- the second transition state in the aqueous oxidation of the Zn-Te bond of Zn(OH)(H2O)2-TeH (a cluster model of ZnTe) by H2O2, 3 further explicit waters, etchant at 1 mol/L, multistep oxidation; at this point: Te-O forms, Zn-Te breaks, O-O breaks and H transfer: ωB97M-V/SMD//B3LYP-D4 (remark: probably too high, as this functional overestimates saddles with a long O-O bond) Zn-Te Wiberg bond order (bond to the leaving group) 0.23, central Zn atomic charge (IAO) 1.50 e, IAO partial charge of the leaving tellurium atom -0.52 e